Simulation summary

Crystal	Symmetry	Functional	Result
monoclinic ZrCuLiS$_3$	P2$_1$/m	r²SCAN	abs(C$_Q$) for Cu 9.31 MHz; highest Cu NQR frequency 5.35 MHz; EFG tensor eigenvalue V$_{zz}$ for Zr -7.52 ×10²¹ V/m²; EFG asymmetry parameter η at the Zr site 0.98; abs(C$_Q$) for Zr 32.0 MHz; highest Zr NQR frequency 8.49 MHz
monoclinic RuLiCl$_6$	C2/m	r2SCAN+rVV10	abs(C$_Q$) for Ru 29.8 MHz; highest Ru NQR frequency 8.69 MHz
monoclinic Be$_2$MgF$_6$	C2/c	r²SCAN	abs(C$_Q$) for Be 0.277 MHz; highest Be NQR frequency 0.154 MHz
CsNaTiF6	Pbcm	r²SCAN	abs(C$_Q$) for Na 0.498 MHz; highest Na NQR frequency 0.255 MHz; EFG tensor eigenvalue V$_{zz}$ for Ti 1.28 ×10²¹ V/m²; EFG asymmetry parameter η at the Ti site 0.99; abs(C$_Q$) for Ti 7.65 MHz; highest Ti NQR frequency 1.47 MHz
CsRbCa2P2	P4mm	r2SCAN+rVV10	abs(C$_Q$) for Rb 6.59 MHz; highest Rb NQR frequency 3.29 MHz; EFG tensor eigenvalue V$_{zz}$ for Ca 2.47 ×10²¹ V/m²; EFG asymmetry parameter η at the Ca site 0.06; abs(C$_Q$) for Ca 2.44 MHz; highest Ca NQR frequency 0.522 MHz
tetragonal ordered BeSn$_{0.5}$Si$_{0.5}$As$_2$	I$\bar{4}$	r²SCAN	abs(C$_Q$) for As 138 MHz; highest As NQR frequency 72.8 MHz
tetragonal ordered LaCu$_2$Ga$_{0.5}$Al$_{1.5}$	P$\bar{4}$m2	r²SCAN	abs(C$_Q$) for Ga 12.8 MHz; highest Ga NQR frequency 6.40 MHz
La2ScMg6	P6/mmm	r²SCAN	abs(C$_Q$) for Sc 18.1 MHz; highest Sc NQR frequency 3.88 MHz; EFG tensor eigenvalue V$_{zz}$ for Mg 0.91 ×10²¹ V/m²; EFG asymmetry parameter η at the Mg site 0.22; abs(C$_Q$) for Mg 4.39 MHz; highest Mg NQR frequency 1.30 MHz
NaNbSeS	P63mc	r²SCAN	abs(C$_Q$) for Nb 28.7 MHz; highest Nb NQR frequency 4.78 MHz; EFG tensor eigenvalue V$_{zz}$ for Se -2.47 ×10²¹ V/m²; EFG asymmetry parameter η at the Se site 0.00; EFG tensor eigenvalue V$_{zz}$ for S -1.81 ×10²¹ V/m²; EFG asymmetry parameter η at the S site 0.00
tetragonal Pd$_5$ScS	P4/mmm	r²SCAN	abs(C$_Q$) for S 5.36 MHz; highest S NQR frequency 2.68 MHz
monoclinic GaNiSc	C2/m	r²SCAN	abs(C$_Q$) for Ni 16.8 MHz; highest Ni NQR frequency 8.41 MHz; EFG tensor eigenvalue V$_{zz}$ for Ga 6.57 ×10²¹ V/m²; EFG asymmetry parameter η at the Ga site 0.70; abs(C$_Q$) for Ga 27.2 MHz; highest Ga NQR frequency 14.7 MHz
GaHfTa2N2	P63/mmc	r²SCAN	abs(C$_Q$) for Hf 83.0 MHz; highest Hf NQR frequency 17.8 MHz; EFG tensor eigenvalue V$_{zz}$ for Ta 6.98 ×10²¹ V/m²; EFG asymmetry parameter η at the Ta site 0.00; abs(C$_Q$) for Ta 535 MHz; highest Ta NQR frequency 115 MHz
orthorhombic MgBa	Imma	r²SCAN	abs(C$_Q$) for Mg 1.33 MHz; highest Mg NQR frequency 0.362 MHz
monoclinic Cu$_3$Ni$_2$Hf$_2$	C2/m	r²SCAN	abs(C$_Q$) for Ni 16.2 MHz; highest Ni NQR frequency 8.15 MHz
hexagonal Mo$_3$GaTe$_3$	P6$_3$/m	r2SCAN+rVV10	abs(C$_Q$) for Mo 3.69 MHz; highest Mo NQR frequency 1.06 MHz; EFG tensor eigenvalue V$_{zz}$ for Te -14.6 ×10²¹ V/m²; EFG asymmetry parameter η at the Te site 0.83
monoclinic ordered K$_{0.5}$Na$_{0.5}$GaI$_2$	P2/m	r2SCAN+rVV10	abs(C$_Q$) for Na 0.191 MHz; highest Na NQR frequency 0.109 MHz
BaCaIn2Cl6	R3	r2SCAN+rVV10	abs(C$_Q$) for Ca 0.913 MHz; highest Ca NQR frequency 0.196 MHz
tetragonal BiTi$_2$Sc$_2$Sb	I4mm	r²SCAN	abs(C$_Q$) for Bi 56.7 MHz; highest Bi NQR frequency 9.24 MHz; EFG tensor eigenvalue V$_{zz}$ for Sb -0.61 ×10²¹ V/m²; EFG asymmetry parameter η at the Sb site 0.89; abs(C$_Q$) for Sb 7.98 MHz; highest Sb NQR frequency 2.15 MHz
orthorhombic Ni$_{10}$MgSc	Pmmm	r²SCAN	abs(C$_Q$) for Mg 8.19 MHz; highest Mg NQR frequency 2.46 MHz
tetragonal NpKRbO$_4$	I4mm	r2SCAN+U	abs(C$_Q$) for K 0.784 MHz; highest K NQR frequency 0.392 MHz
tetragonal CuCoZr$_2$	P4/mmm	r²SCAN	abs(C$_Q$) for Co 5.12 MHz; highest Co NQR frequency 1.10 MHz; EFG tensor eigenvalue V$_{zz}$ for Cu 0.24 ×10²¹ V/m²; EFG asymmetry parameter η at the Cu site 0.00; abs(C$_Q$) for Cu 1.29 MHz; highest Cu NQR frequency 0.643 MHz
orthorhombic Ga$_2$Lu	Imma	r²SCAN	abs(C$_Q$) for Ga 19.6 MHz; highest Ga NQR frequency 9.80 MHz
monoclinic PuNaK$_2$Br$_6$	P2$_1$/c	r2SCAN+U	abs(C$_Q$) for Na 0.276 MHz; highest Na NQR frequency 0.142 MHz
tetragonal Rh$_5$Ca$_2$B$_2$Sb	P4/mbm	r²SCAN	abs(C$_Q$) for B 0.424 MHz; highest B NQR frequency 0.232 MHz; EFG tensor eigenvalue V$_{zz}$ for Sb 23.1 ×10²¹ V/m²; EFG asymmetry parameter η at the Sb site 0.00; abs(C$_Q$) for Sb 303 MHz; highest Sb NQR frequency 91.0 MHz